We ran transition-state theory on optB88-vdW//r2SCAN+rVV10 on H2 adsorbed on a-TiO2 with chemisorbed Mo(NMe2)3 (OH: 4.1 nm⁻², bound through O, formed from Mo(NMe2)4 + O-H* with HNMe2 released) (in-plane cell area 1.46 nm²) (remark: not checked against measurements; one patch of a glass that a learned potential made; the precursor's own reaction is doubtful) and found that its log10 of the rate coefficient for molecular desorption in s⁻¹ at 150 °C is 12.6, its log10 of the rate coefficient for molecular desorption in s⁻¹ at 250 °C is 12.6, its log10 of the rate coefficient for molecular desorption in s⁻¹ at 350 °C is 12.5 and its log10 of the rate coefficient for molecular desorption in s⁻¹ at 450 °C is 12.5. We ran transition-state theory on rev-vdW-DF2//r2SCAN+rVV10 on the reaction TiCl4 → TiCl3* + Cl* at a full inhibitor layer of acetylacetone (enol) (bound by Hacac → C5H7O2* + ½ H2; 3.4 per nm²), less one molecule per cell, on bare TiN(100) (1.78 nm² cell, gas at 10 Pa) (remark: not checked against measurements; from a constrained structure, not a true saddle; the rate leaves out the wait in a deeper state, so may be far too fast; the top may be a constrained point on the way into the layer; with estimated vibrations) and found that its common logarithm of the rate coefficient for the reverse process (per second) at 250 °C is -10.0 and its log10 of the reactive sticking coefficient at 250 °C is -1.0. We ran transition-state theory on ωB97M-V//r2SCAN+rVV10 on the reaction Co(C5H5)* + H2 → CoH(C5H5)* + H* (with that H on an atom that held the fragment) on methylated amorphous SiO2 (a model of SiOCH), with 2.8 Si-CH3 and 1.4 OH per nm², carrying the product of O-H* + CoCp2 → O-Co(C5H5)* + CpH (in-plane cell area 1.45 nm², pressure of the gas 10 Pa) (remark: not checked against measurements; a spin crossing wasn't calculated; one patch of a glass that a learned potential made; the precursor's own reaction is doubtful; the slab may have a lower form; with estimated vibrations) and found that its log10(k/s⁻¹) from the adsorbed state at 250 °C is 6.0. We ran transition-state theory on optB88-vdW//r2SCAN+rVV10 on the reaction Ru(EtCp)2 → Ru(EtCp)* + EtCp* (Ru(EtCp)2 = bis(ethylcyclopentadienyl)ruthenium) at a full inhibitor layer of 1,2-ethanedithiol (bound by ethanedithiol → C2H5S2* + ½ H2; 6.1 per nm²), less one molecule per cell, on pristine Cu(111) (in-plane cell area 1.48 nm², pressure of the gas 10 Pa) (remark: not checked against measurements; a surface atom is drawn up, over an unknown barrier; from a constrained structure, not a true saddle; the final products' energy is unknown; the reference layer relaxed to a lower form; with estimated vibrations) and found that its base-10 logarithm of the per-site net rate in s⁻¹ at 150 °C, assuming no competing reactions is -27.3, its base-10 logarithm of the per-site net rate in s⁻¹ at 250 °C, assuming no competing reactions is -22.2 and its base-10 logarithm of the per-site net rate in s⁻¹ at 350 °C, assuming no competing reactions is -18.7. When the reaction Mn(EtCp)2 → Mn(EtCp)* + EtCp* (Mn(EtCp)2 = bis(ethylcyclopentadienyl)manganese) on pristine Ru(0001) (in-plane cell area 1.01 nm²) is calculated with r2SCAN+rVV10 (remark: this method missed its lab check on barriers; from a constrained structure, not a true saddle; the gas's spin state is unsure), the ΔE‡ relative to the separated reactants is -3.86 eV. When the reaction O-H* + ZnEt2 → O-ZnEt* + C2H6 (ZnEt2 = diethylzinc) at a full inhibitor layer of (dimethylamino)trimethylsilane (bound by SiMe3(NMe2) + H* → SiC3H9* + C2H7N; 2.5 per nm²) on non-crystalline HfO2 with 6.7 surface OH groups per square nanometer (in-plane cell area 1.19 nm², pressure of the gas 10 Pa) is calculated with transition-state theory on HSE06-D3(BJ)//r2SCAN+rVV10 (remark: not checked against measurements; one patch of a glass that a learned potential made; with estimated vibrations), the Arrhenius activation energy Ea with the adsorbed state as initial state, T = 250 °C is 0.45 eV, the log10(k/s⁻¹) from the adsorbed state at 250 °C is 6.7, the common logarithm of the rate coefficient for the reverse process (per second) at 250 °C is -4.6 and the log10 of the reactive sticking coefficient at 250 °C is -5.0. When the reaction Ru(dmbd)(CO)3 → Ru(dmbd)(CO)2* + CO (Ru(dmbd)(CO)3 = tricarbonyl(2,3-dimethylbutadiene)ruthenium) on hydrogen-terminated silicon (110) surface with one H atom on each topmost Si (in-plane cell area 1.25 nm², pressure of the gas 10 Pa) is calculated with transition-state theory on r2SCAN+rVV10 (remark: this method missed its lab check on sticking probabilities), the Arrhenius activation energy Ea with the adsorbed state as initial state, T = 250 °C is 1.61 eV, the log10 of the first-order pre-exponential factor for reaction of the adsorbed species in s⁻¹ at 250 °C is 13.4, the log10(k/s⁻¹) from the adsorbed state at 250 °C is -2.2, the common logarithm of the rate coefficient for the reverse process (per second) at 250 °C is 8.0 and the log10 of the reactive sticking coefficient at 250 °C is -16.5. When the reaction HfCp(NMe2)3 → Hf(NMe2)3* + C5H5* (with further changes of bonds; HfCp(NMe2)3 = (cyclopentadienyl)tris(dimethylamido)hafnium) on bare NiSi(010), in the setting Pnma, whose b is the shortest axis (1.13 nm² cell) is calculated with optB88-vdW//r2SCAN+rVV10 (remark: not checked against measurements; other bonds change too; the slab has a lower form), the ΔE, separated reactants → adsorbed products is -2.00 eV. When the reaction O-H* + Hf(NMe2)4 → O-Hf(NMe2)3* + HNMe2 (Hf(NMe2)4 = tetrakis(dimethylamido)hafnium) at a full inhibitor layer of acetylacetone (enol) (bound by Hacac + OH* → C5H7O2* + H2O; 2.5 per nm²), less one molecule per cell, on OH-terminated disordered RuO2 layer on Ru(0001) at 3.8 OH/nm², modelling native ruthenium oxide (in-plane cell area 1.57 nm²) is calculated with optB88-vdW//r2SCAN+rVV10 (remark: not checked against measurements; an unconfirmed saddle; its electronic state is in doubt; one patch of a glass that a learned potential made; other bonds change too), the ΔE‡ relative to the separated reactants is -1.63 eV and the inhibitor-induced shift in transition-state energy (inhibited minus uninhibited surface, each at its best site) is 1.59 eV. When the reaction Hf(NMe2)4 → C8H23HfN4* + H* (by C-H scission, on the surface's metal atoms; Hf(NMe2)4 = tetrakis(dimethylamido)hafnium) at a full inhibitor layer of aniline (bound by aniline → C6H6N* + ½ H2; 3.5 per nm²) on tungsten (110) surface with an ordered (2×1) oxygen adlayer in three-fold hollows at half-monolayer coverage (in-plane cell area 1.70 nm²) is calculated with optB88-vdW//r2SCAN+rVV10 (remark: not checked against measurements), the ΔE‡ relative to the separated reactants is 0.89 eV, the surface reaction barrier starting from the adsorbed state is 1.70 eV and the inhibitor-induced shift in transition-state energy (inhibited minus uninhibited surface, each at its best site) is 3.07 eV. When bis(cyclopentadienyl)ruthenium adsorbed on β-Si3N4(0001) with 6.0 Cl and 6.0 NH per nm² (1.50 nm² cell, gas at 10 Pa) is calculated with transition-state theory on optB88-vdW//r2SCAN+rVV10 (remark: not checked against measurements), the log10(θ) at adsorption-desorption equilibrium for the intact molecule, 250 °C, reactions ignored is -7.7. We ran transition-state theory on r2SCAN+rVV10 on (cyclopentadienyl)indium adsorbed on a full inhibitor layer of (dimethylamino)trimethylsilane (bound by SiMe3(NMe2) → SiC5H14N* + ½ H2; 2.0 per nm²), less one molecule per cell, on pristine Mo(110) (in-plane cell area 1.54 nm²) (remark: not checked against measurements; with estimated vibrations) and found that its Arrhenius E_des for intact molecular desorption at 250 °C is 2.47 eV, its log10(A_des / s⁻¹) for molecular desorption at 250 °C is 17.5, its log10 of the rate coefficient for molecular desorption in s⁻¹ at 150 °C is -11.9, its log10 of the rate coefficient for molecular desorption in s⁻¹ at 250 °C is -6.3 and its log10 of the rate coefficient for molecular desorption in s⁻¹ at 350 °C is -2.5.